First-principles data

SevenNet-l3i5 (machine-learned potential) run on Li2BrI [I-42d], (110) surface, 4.3 Å film finished: surface energy = 0.12 J/m2
WC run on β-MoGe2 [I4/mmm], Cd substituting for Ge, 25% Cd finished: density of states within about 0.4 eV of the Fermi level = 0.571 states/eV per atom
vdW-DF2 run on CdScCsBr6 [P312], S_Br, substituted fraction x = 1/18 finished: net spin moment of the cell = 1.001 μB, largest spin moment on one atom = 0.491 μB
DFT (r2SCAN) run on SnGe5Se3Te2S [Cm] finished: mean electron effective mass = 0.17 m_e
DFT (PBEsol) run on MnMg3O4 [Pmmm] finished: largest spin moment on one atom = 4.317 μB
BEEF-vdW run on NbW2Mo4 [Fmmm] finished: calculated band gap = 0.00 eV
DFT (PBEsol) run on Mg6CuZn [I4/mmm], (100) surface, 8.8 Å film (remark: doubtful) finished: density of states within about 0.2 eV of the Fermi level = 0.428 states/eV per atom
DFT (r2SCAN) run on rhombohedral BiFeO3 [R3c], Be substituting for Fe, 1 in 8 finished: substitution energy = -0.49 eV
DD-PBE0 run on ordered In0.4Al0.6N [I-4m2], Al_In^{×}, cell size N_atoms = 50 finished: calculated widest gap near the Fermi level = 2.948 eV, calculated gap between filled and empty levels = 2.948 eV
r2SCAN+SOC run on In5AgLa [P4/mmm], Sr_La, substituted fraction x = 1/4 finished: substitution energy = 0.77 eV
EAM (force field) run on Co2Pt6Ni [Fmmm] finished: shear modulus (Hill average) = 69.76 GPa, Young's modulus (Hill average) = 191.4 GPa, Poisson's ratio (Hill average) = 0.372, longitudinal speed of sound in a polycrystal = 4.316 km/s, transverse speed of sound in a polycrystal = 1.950 km/s, elastic Debye temperature = 274.6 K
DFT (PBEsol) run on K2ZnF4 [I4/mmm] finished: calculated widest gap near the Fermi level = 4.322 eV, calculated gap between filled and empty levels = 4.322 eV
PBEsol+DMFT run on (100) Al5Co2Ta surface [I4/mmm], 5.8 Å thick layer finished: largest lasting moment of a d shell in the paramagnet = 0.556 μB, largest instantaneous moment of a d shell = 1.427 μB, mass enhancement of the quasiparticles = 1.647
DFT (PBEsol) run on SnGe8Si3 [Pm], neutral Ge vacancy (site 5 of 8), 24-atom cell (remark: doubtful: a label or description may not fit the structure that was computed) finished: calculated gap between filled and empty levels = 0.000 eV
SevenNet-l3i5 (machine-learned potential) run on IrP2 [P2_1/c], Ru_Ir, substituted fraction x = 1/12 finished: substitution energy = 0.25 eV
DFT (r2SCAN) run on CaCd3O4 [P4/mmm], neutral Ca vacancy, 32-atom cell finished: density of states within about 0.4 eV of the Fermi level = 0.580 states/eV per atom
SCAN+rVV10 run on VRbOI4 [C2/m] finished: net magnetic moment = 0.16 μB/atom
DFT (PBEsol) run on BeZnTe2 [I-42d], (110) surface, 10.3 Å film finished: surface energy = 0.42 J/m2
DFT (r2SCAN) run on In4SnMgSe8 [R3m], Mg_In^{×} (4-fold site), cell size N_atoms = 28 finished: density of states within about 0.4 eV of the Fermi level = 0.177 states/eV per atom
hybrid DFT (HSE06) run on (001) TiMnF6 surface [Fm-3m], 7.9 Å thick layer finished: calculated band gap = 4.27 eV
DFT (r2SCAN) run on ordered Hf0.25Zr0.5Ti0.25N [P3m1], Ru_Zr (site 2 of 2), substituted fraction x = 1/8 finished: lattice constant a = 3.119 Å, lattice constant c = 10.79 Å, change in volume per atom = -0.355 %
DFT (r2SCAN) run on In2S3 [Cc] finished: mean distance from In to its 4 nearest neighbours = 2.520 Å
hybrid DFT (HSE06) run on (100) beta-GaAgO2 surface, 13.6 Å thick layer finished: calculated band gap = 1.42 eV; vs experiment: bulk GaAgO2 (β, cristobalite structure, Pna21): band gap 2.18 eV
DFT (PBEsol) run on La2CuAl6Si4 [R-3m], (10-11) surface, 10.8 Å film finished: surface energy = 1.24 J/m2